First-principles data

Task: estimate the r2SCAN result for Tm6ReO12 in R-3.
Answer: density 9.52 g/cm³ and energy above competing phases -11 meV/atom

Task: estimate the r2SCAN result for ordered K0.5Li0.5F in P4/nmm.
Answer: density 2.66 g/cm³, energy above competing phases 7 meV/atom and cohesive energy 4.09 eV/atom

Q: What does r2SCAN give for lanthanum dodecaboride in Fm-3m?
A: The density is 4.02 g/cm³, the energy above competing phases is 149 meV/atom, the cohesive energy is 6.21 eV/atom and the states at Fermi level is 0.08 per eV per atom.

Task: estimate the r2SCAN result for Ti2ZnAl in P4/mmm.
Answer: density 4.94 g/cm³, energy above competing phases 1 meV/atom, cohesive energy 3.96 eV/atom and states at Fermi level 0.45 per eV per atom

Q: What does r2SCAN give for Sr3GaGe3 in C2/m?
A: The density is 4.87 g/cm³, the energy above competing phases is 52 meV/atom, the cohesive energy is 3.47 eV/atom and the states at Fermi level is 0.23 per eV per atom.

Task: estimate the r²SCAN+rVV10 result for AgGe2Sb3 in Cc.
Answer: density 5.82 g/cm³, energy above competing phases 143 meV/atom, cohesive energy 3.14 eV/atom and states at Fermi level 0.09 per eV per atom

Task: estimate the r²SCAN+rVV10 result for Sc4NiTe in Pnma.
Answer: density 4.86 g/cm³, energy above competing phases 13 meV/atom, cohesive energy 4.68 eV/atom and states at Fermi level 0.88 per eV per atom

Q: What does r²SCAN+rVV10 give for Mg2ZnAs2 in P3m1?
A: The density is 4.44 g/cm³, the energy above competing phases is 4 meV/atom and the cohesive energy is 2.89 eV/atom.